monoclinic ordered Sn0.25Si0.75O2 (C2)
functional: DFT (PBEsol)
remark: doubtful
reciprocal of the direction-averaged inverse hole effective mass: 3.972 mₑ

α-quartz GeO2 (P3121)
functional: r2SCAN meta-GGA
calculated Eg (direct): 4.275 eV
measured: band gap 6.6 eV (hexagonal, quartz type)